First-principles data

r²SCAN+U run on Mg4O5V [R-3m] finished: calculated density = 4.01 g/cm3, decomposition energy (negative if stable) = 2 meV per atom
r2SCAN meta-GGA run on B2BaOs2 [I4/mmm] finished: calculated density = 9.73 g/cm3, decomposition energy (negative if stable) = -16 meV per atom, energy of cohesion = 6.40 eV per atom, D(E_F) = 0.72 per eV per atom
r2SCAN meta-GGA run on BiKSn [P6_3mc] finished: calculated density = 5.24 g/cm3, energy of cohesion = 2.48 eV per atom
r2SCAN meta-GGA run on BaCs3SbTe3Zr [P2_1/c] finished: calculated density = 4.12 g/cm3, energy of cohesion = 3.36 eV per atom
DFT (PBEsol) run on Ge4MoZr [P4/mmm] finished: calculated density = 8.16 g/cm3, D(E_F) = 0.34 per eV per atom
SCAN run on ZrTaNbON4 [Cmc21] finished: calculated density = 6.87 g/cm3
DFT (PBEsol) run on AlLaN2 [P2_12_12_1] finished: calculated density = 5.89 g/cm3, decomposition energy (negative if stable) = 145 meV per atom
r2SCAN meta-GGA run on N6Re2WZr [R3] finished: calculated density = 10.80 g/cm3, decomposition energy (negative if stable) = 310 meV per atom, energy of cohesion = 6.16 eV per atom, D(E_F) = 0.38 per eV per atom
r2SCAN meta-GGA run on HNa [P6_3/mmc] finished: calculated density = 1.43 g/cm3, decomposition energy (negative if stable) = 45 meV per atom, energy of cohesion = 1.95 eV per atom; vs experiment: HNa (Fm-3m): cohesive energy = 91.8 kcal/mol (298 K); HNa (rock-salt, Fm-3m): density = 1.396 g/cm³
r²SCAN+U run on O5VY2 [C2/c] finished: calculated density = 4.57 g/cm3, decomposition energy (negative if stable) = 68 meV per atom
DFT-LDA run on AlSnSr [P6_3mc] finished: calculated density = 4.72 g/cm3, decomposition energy (negative if stable) = 46 meV per atom, D(E_F) = 0.40 per eV per atom
r²SCAN+rVV10 run on LuNbO3 [P2_1] finished: calculated density = 8.64 g/cm3, decomposition energy (negative if stable) = -49 meV per atom, energy of cohesion = 7.30 eV per atom